First-principles data

Formula	Symmetry	Theory	Remark	Result	experiment
tetragonal Ni₂PrSi₂	I4/mmm	r2SCAN	4f levels left out	computed Eg 0.00 eV	-
hcp elemental cadmium	P6₃/mmc	r2SCAN	-	heat of formation 0.00 eV per atom	Cd (α): formation enthalpy -0.14 kcal/mol, or -0.00607 eV/atom (298 K, relative to γ-Cd)
tetragonal HgLi₂SiSe₄(101) slab	I4̄2m	r2SCAN	-	E_surf 0.35 J m-2	-
orthorhombic MnRb₂Te₂	Ibam	r2SCAN	-	ρ 4.00 g/cm3; ΔE vs. competing phases -38 meV atom⁻¹; atomization energy per atom 2.95 eV per atom	-
cubic OsEuNaH₆	F4̄3m	r2SCAN	-	modulus of rigidity (G) 30 GPa; Young's modulus E 75 GPa	-
monoclinic OsTa₅	C2/m	r2SCAN	-	mean energy for a set of vacant lattice sites 2.84 eV	-
trigonal Th₂Y	P3̄m1	r²SCAN+D4	-	heat of formation 0.05 eV per atom	-
rhombohedral ZnMgLi₂N₂	R3m	an optimally tuned hybrid with spin-orbit coupling	-	computed Eg 3.02 eV	-